BaCa in Pmmn | PBEsol (remark: doubtful) | phonon-limited resistivity at 300 K: 86.6 μΩ cm
CsLuO2 in R-3m, no. 166 | r2SCAN | hole mass (harmonic mean over directions): 1.218 m_e
ZnTiF6 (zinc hexafluorotitanate) in Fm-3m, no. 225 | PET-MAD-S 1.6 (machine-learned potential) | lowest optical phonon at the zone centre (negative if imaginary): -38.19 cm⁻¹
TiAu2 in I4/mmm, no. 139, +2.4% equibiaxial strain in (100), other strain components zero | mBEEF | density of states within about 0.2 eV of the Fermi level: 0.485 states/eV per atom | mean Fermi velocity: 3.351 10⁵ m/s | spin polarisation near the Fermi level: 44.89 % | largest spin moment on one atom: 0.551 μB
HfTi2Li3 in P4/mmm | PBEsol | volume: 16.2 Å³/atom
Pd3Au in I4/mmm, no. 139, ε_biax = -1.5% in the (100) plane | HSE06 | computed band gap: 0.00 eV
Sr2ScO3Cl in P4/nmm, -3% uniaxial strain along [110] | r2SCANh | computed smallest direct gap: 5.526 eV
Ti2Pt2GeSi in R3m, no. 160 | LDA | volume: 16.5 Å³/atom
beta-Ti3Au | r2SCAN | Poisson's ratio (Hill average): 0.280 | longitudinal speed of sound in a polycrystal: 5.423 km/s | transverse speed of sound in a polycrystal: 2.999 km/s | elastic Debye temperature: 391.0 K
ScSi2 (scandium disilicide) in I41/amd, no. 141, at the lattice parameters of YSi2 | PBEsol | resistivity times mean free path, ρλ (along c): 9.813 10⁻¹⁶ Ω m²
Ti2IrSi2 in P4/mbm | MS-B86bl | volume: 14.6 Å³/atom
La3SbAs2 in Immm, no. 71 | PBEsol (remark: without LO-TO splitting) | highest zone-center phonon frequency: 165 cm-1